Within DFT (PBEsol), Y2Co4Si3P (P4mm) is found to have a V/N of 14 Å³ per atom. Within HSE06 hybrid DFT, W2CrMn (Fm-3m) (remark: doubtful: a missing or small moment may come from starting with too little spin, or none) is found to have a V/N of 13 Å³ per atom. Within HSE06 hybrid DFT, NiAlGe (F-43m) is found to have a V/N of 15 Å³ per atom. Zr2PtNiSi4 (Pm) was studied in r2SCAN meta-GGA, where its V/N equals 16 Å³ per atom. Within DFT (PBEsol), Mn2PdAl3 (P4/mmm) (FM state) is found to have a V/N of 13 Å³ per atom. Pd3Cd (Pm-3m) was studied in LAK, where its V/N equals 17 Å³ per atom. Within SevenNet-l3i5 (machine-learned potential), Cu2CdGeSe4 (Fmm2) is found to have a V/N of 24 Å³ per atom. Ni3CuAl6 (P3m1) was studied in r2SCAN meta-GGA, where its V/N equals 14 Å³ per atom.